Simulation summary

Within revM11, C4N2H12Br (P2_1/c, no. 14) is found to have a theoretical energy band gap of 10.48 eV. The Fe_{Rh} defect in Ir2Rh intermetallic (Immm, no. 71) (1-in-9 replacement) was studied in r2SCAN+rVV10, where its electronic density of states near the Fermi level (within about 0.4 eV) equals 0.962 states/eV per atom, its spin polarisation of the electronic states near the Fermi level equals 5.67 % and its largest local spin magnetic moment μ_spin equals 3.164 μB. Within WC, the (0 1 0) face of ordered Cd0.5Hg0.5S (Pmc2_1, no. 26) (film thickness 7.2 Å) (remark: doubtful: it includes the strain energy of another functional's geometry) is found to have a surface energy γ of 0.22 J/m2. 4H-BaRuO3 was studied in rMS-RPBEl (remark: doubtful: it includes the strain energy of another functional's geometry), where its formation energy per atom equals -1.66 eV per atom. Within BLYP, the (11-20) face of CaMgAu2 intermetallic (R-3m, no. 166) (film thickness 9.3 Å) (remark: doubtful: it includes the strain energy of another functional's geometry) is found to have a surface energy γ of 0.73 J/m2. Within HISS, an ultrathin sheet of CoC4N2H8O4 (C2/m, no. 12) (N = 2 layers) is found to have a valence band maximum below the vacuum level of 7.10 eV. Within rMS-RPBEl, the Al_{Mg} defect in magnesium iridium phosphide (MgIrP) (Pnma, no. 62) (1-in-8 replacement) (remark: doubtful: it includes the strain energy of another functional's geometry) is found to have a substitutional energy of 0.99 eV. TiTa4W5 intermetallic (P4/mmm, no. 123) was studied in EAM (force field), where its elastic stiffness constant C44 equals 120.4 GPa, its Poisson's ratio νH in the Hill approximation equals 0.309, its speed of sound (longitudinal, polycrystalline) equals 4.692 km s⁻¹, its polycrystalline transverse sound velocity equals 2.465 km s⁻¹ and its θD from elastic constants equals 320.7 K. Within r2SCAN, the V_{Bi}^× defect (next to 3 I, 2 S and 1 Te) in a sheet of Bi2STeI2 (simulation box of 36 atoms) (remark: doubtful) is found to have a valence band maximum below the vacuum level of 5.89 eV. molybdenum aluminum nitride (Mo2AlN) (P6_3/mmc, no. 194) was studied in PBEsol, where its electronic density of states near the Fermi level (within about 0.4 eV) equals 0.702 states/eV per atom. Within r2SCAN, the V_{Ta}^× defect in TaRh2Ni intermetallic (I4/mmm, no. 139) (simulation box of 32 atoms) is found to have a mean outward relaxation of the nearest neighbours around the defect of -0.041 Å and a maximum atomic displacement in the host lattice of 0.075 Å. The H_{i}^× defect in scandium copper oxide (Sc6Cu2O) (P2_1/c, no. 14) (36-site supercell, all Δμ = 0 relative to the elemental phases) was studied in MACE-MPA-0 (machine-learned potential) (remark: doubtful), where its ΔEf equals -0.86 eV.